DFT results

Task: estimate the r²SCAN result for N at a vacancy of Au near Au on Al's site in AuAl2 (space group Fm-3m).
Answer: off-site displacement of N relative to the nearest Au site of the defect-free lattice 1.14 Å